Simulation summary

Task: estimate the DFT-r2SCAN result for a Zn atom (bonded to 3 O; to 4 O without the defect; 1.84 Å from the defect) at an O vacancy (charge 0; the missing O was bonded to 1 In, 1 Ga and 2 Zn; nearest metals In at 1.4 Å, Zn at 1.8 Å, Zn at 2.6 Å, Ga at 3.0 Å and Ga at 3.6 Å) in a-In–Ga–Zn–O with cation ratio In:Ga:Zn = 3:1:2 (remark: such values missed their lab check; a learned potential made the glass).
Answer: C_Q(⁶⁷Zn) 9.6 MHz and electric field gradient asymmetry parameter 0.79

Q: What does DFT-r2SCAN give for a Zn atom (bonded to 4 O; 3.28 Å from the defect) at interstitial H (charge +1; as a hydroxyl; nearest metals Ga at 2.5 Å, In at 2.6 Å, In at 2.7 Å, In at 2.9 Å and Ga at 2.9 Å) in glassy InGaZnO₄ (remark: such values missed their lab check; a learned potential made the glass; includes a lasting rearrangement of the glass)?
A: The C_Q(⁶⁷Zn) is -29.0 MHz and the electric field gradient asymmetry parameter is 0.70.

Task: estimate the r²SCAN with semicore states result for a Zn atom (bonded to 4 O at 1.92 to 2.08 Å) (the lower in coupling of 2 such) in a-In–Ga–Zn–O with cation ratio In:Ga:Zn = 5:1:6 (non-defective cell, melt-quench realization 3) (remark: such values missed their lab check; a learned potential made the glass).
Answer: C_Q(⁶⁷Zn) 17.1 MHz

Q: What does DFT-r2SCAN give for a Zn atom (bonded to 5 O at 1.92 to 2.49 Å) in amorphous In-Ga-Zn oxide (In:Ga:Zn = 1:3:6) (defect-free, quenched sample 2) (remark: such values missed their lab check; a learned potential made the glass)?
A: The C_Q(⁶⁷Zn) is 20.1 MHz and the electric field gradient asymmetry parameter is 0.10.

Q: What does LAK on r²SCAN geometries give for a Zn atom (bonded to 4 O; 3.96 Å from the defect) at interstitial H (charge +1; as a hydroxyl; nearest metals Ga at 2.4 Å, Zn at 2.5 Å, Zn at 2.6 Å, Zn at 2.8 Å and Ga at 2.9 Å) in a-In–Ga–Zn–O with cation ratio In:Ga:Zn = 1:1:2 (remark: such values missed their lab check; a learned potential made the glass)?
A: The C_Q(⁶⁷Zn) is -29.1 MHz.

Q: What does HSE06 on r²SCAN geometries give for a Zn atom (bonded to 4 O at 1.93 to 2.01 Å) (the lower in coupling of 2 such) in a-In–Ga–Zn–O with cation ratio In:Ga:Zn = 1:1:4 (non-defective cell, melt-quench realization 1) (remark: such values missed their lab check; a learned potential made the glass)?
A: The C_Q(⁶⁷Zn) is -20.0 MHz.